gaseous SrEt2
functional: PBE0-D3(BJ)
interatomic distance between the central strontium atom and the carbon atom of the ligand: 2.482 Å
IAO atomic charge at the Sr center: 1.74 e
q(Sr) of the central atom from Bader analysis: 1.47 e